Calculated properties

ωB97X-D3(BJ) run on gaseous Mg(CF3)2⁻, doublet, anion of: bis(trifluoromethyl)magnesium finished: charge on the Mg atom from Hirshfeld population analysis (HPA) = 0.12 e, Hirshfeld charge on each trifluoromethyl ligand = -0.56 e, Hirshfeld spin population on the Mg atom = 0.85, Hirshfeld spin population on each trifluoromethyl ligand = 0.08
HISS run on undercoordinated C site (one dangling bond, three bonds to Si) occupied by N instead of C near the interface of SiO2 on {0001}-oriented 4H-SiC, 1.0 Å from the SiO2/4H-SiC(000-1) C-face interface (interface 2), on the 4H-SiC side (remark: one site in one model; shallow levels aren't counted) finished: stable charge state q for all Fermi levels in the 4H-SiC gap = 0.00 e
DFT (r2SCAN) run on NTi [Fm-3m], B bound to the Ti vacancy, nearest neighbors of B: 3 N (remark: not checked against measurements) finished: binding energy of interstitial boron to the vacancy excluding ZPE (positive for attraction) = 3.93 eV, ZPE-corrected binding energy of interstitial boron to the vacancy (positive for attraction) = 3.93 eV
r²SCAN+rVV10 run on a-Al2O3 with an OH site density of 7.2 sites/nm², reaction O-H* + MoF6 → O-MoF5* + HF at a full inhibitor layer of acetic acid (bound by AcOH + OH* → C2H3O2* + H2O; 5.4 per nm²), less one molecule per cell,, cell footprint 1.11 nm² (remark: one patch of a glass that a learned potential made; the reference layer relaxed to a lower form; the slab has a lower form) finished: length of the reacting H–F bond in the transition-state structure = 1.10 Å, length of the reacting Mo–O bond in the transition-state structure = 2.16 Å, length of the reacting O–H bond in the transition-state structure = 1.28 Å, length of the reacting Mo–F bond in the transition-state structure = 2.23 Å
r²SCAN+rVV10 run on wurtzite AlN with 12.5% Sr and 12.5% Sn on the cation sublattice, fully relaxed, single Al36Sr6Sn6N48 SQS finished: mean Z*_⊥(N), perpendicular to c = -2.63 e, average Born effective charge of N along the c axis = -2.72 e
DFT (r2SCAN) run on Nb [Im-3m], bound vacancy–nitrogen pair, nearest neighbors of N: 6 Nb (remark: rough, from a coarse k-mesh) finished: relaxation volume = -2.2 Å^3
LAK with a full core hole on r²SCAN geometries run on amorphous InGaZnO4 of low density (4.75 g/cm³), O atom (neighbours Zn at 1.92 Å (which has 4 O), Zn at 1.94 Å (4 O), In at 2.04 Å (5 O)), defect-free, quenched sample 1, 1 eV broadening, energy scale calibrated to ZnO's measured peak (remark: such values missed their lab check; a learned potential made the glass) finished: rising-edge energy at 0.25 Mb in the O K-edge absorption spectrum = 531.16 eV, center of gravity of the O K-edge absorption from 528 to 548 eV = 538.51 eV, X-ray absorption peak energy E_p (O K edge, 1st of 3 peaks) = 533.7 eV, position of the 2nd of 3 oxygen K-edge absorption peaks = 537.0 eV, oxygen K-edge NEXAFS peak position (3rd peak out of 3) = 544.9 eV
a mean-field microkinetic model on r²SCAN+rVV10//rev-vdW-DF2 (worse than guessing on published processes) run on thermal ALD of RuAl on Al-terminated RuAl(100) from Ru(EtCp)2, then Al(N(CH3)2)3, then H2, doses: 10 Pa for 2 s then 100 Pa for 10 s then 100 Pa for 10 s, with 5 s purges (remark: this model missed its lab check; depends on steps whose barriers are unknown; the model has no sink for the precursor's carbon, so any that stays limits growth; the cycles deposit an excess of the co-reactant's metal, with solid C favoured; the co-reactant alone keeps depositing its own metal) finished: net growth per cycle of aluminum at a deposition temperature of 400 °C = 3.6 atoms/nm², net growth per cycle of ruthenium at a deposition temperature of 400 °C = 0.00 atoms/nm²
r²SCAN+rVV10 run on 0.25 ML O(fcc)/Ir(111)-(2×2), F atom (bonded to C; one of 5 alike) of intact adsorbed hexafluorobutadiene, adsorbed at an areal density of 0.98/nm² (remark: at best metastable, as a reacted form is lower; a bond of the surface opens) finished: d(F–C) = 1.34 Å, Δz above the uppermost heavy atom of the adsorbate-free surface = 2.7 Å
DD-PBE0 on HSE06 geometries run on monoclinic O2Zr [P21/c], C(i), charge +3, spin 1/2, about C1 symmetry, nucleus: Zr with 7 O at 2.02 to 2.37 Å, 4.56 Å from the atom with the most spin (remark: this charge is never the stable one) finished: C_Q(⁹¹Zr) = -38.8 MHz, net spin within the atom's Voronoi cell = 0.006 electrons
LAK on r²SCAN geometries run on non-crystalline In–Ga–Zn oxide with [In]:[Ga]:[Zn] = 2:1:3, Zn atom (neighbours O at 1.94, 1.95, 1.97 and 2.06 Å; nearest metal In at 3.06 Å; 2.56 Å from the defect) at an O vacancy holding one H (charge 0; as H on metal; the missing O was bonded to 2 In, 1 Ga and 1 Zn; nearest metals In at 1.7 Å, In at 1.8 Å, Ga at 2.5 Å, Zn at 2.6 Å and Zn at 3.2 Å) (remark: a learned potential made the glass; this form is never the stable one in HSE06) finished: atomic s spin population ρ_s in the PAW sphere = -0.002 electrons, n_p↑ − n_p↓ within the atomic PAW sphere = -0.002 electrons, d contribution to the atomic spin moment inside the PAW sphere = 0.005 electrons
DFT (r2SCAN) run on nitrogen incorporated in place of oxygen in an amorphous In-Zn-O network (In-to-Zn ratio of 1 to 5), at an O position whose bonds measured 1.98 and 2.01 Å to Zn and 2.16 and 2.23 Å to In before the defect was created (remark: a learned potential made the glass; not checked against measurements, and a related check on crystals missed; a single hole may be bound too weakly; one site in one model) finished: effective electron correlation energy (U) = 0.37 eV
r²SCAN on r²SCAN+rVV10 geometries run on amorphous SiO2 with 4.1 OH per nm², Si atom (bonded to 2 Cl, and to O of the surface) of intact adsorbed SiCl2, coverage 0.69 per nm² (remark: one small patch, and a learned potential made the glass; the surface is metastable, as it has a lower form; at best metastable, as a reacted form is lower) finished: ground-state partial charge on Si from Bader analysis = 1.55 e, final-state Bader charge of Si, including the core-hole charge = 1.53 e, ΔN_Bader of the adsorbate (core-hole state minus ground state, overestimates charge transfer) = 0.26
DFT (r2SCAN) run on F on O's site in amorphous In-Ga-Zn oxide (In:Ga:Zn = 1:1:2), charge +1, as a fluoride ion, with F bonded to Ga at 1.90 Å, Ga at 1.93 Å (remark: a learned potential made the glass) finished: harmonic frequency of the defect's highest localized mode with the host clamped = 464 cm⁻¹, QTAIM charge of that F atom = -0.77 e
DFT (r2SCAN) run on polar o-phase HfO2 with Ce on 6.25% of cation sites, the dopants occupying neighbouring cation planes one after another, perpendicular to the Pca2_1 c axis, no applied stress or strain, modeled with a Hf30Ce2O64 cell finished: mean static dielectric constant at fixed strain = 23.0, static dielectric constant for E ∥ a (long axis), clamped cell = 20.2, static dielectric tensor component ε_22 at constant strain = 24.8, clamped static relative permittivity along the polar axis c = 23.9
r²SCAN-D4//ωB97X-D3(BJ) run on gaseous BH(NH2)2, name: diaminoborane (remark: this method's mean absolute error is over its lab check's limit) finished: first vertical ionization energy = 9.08 eV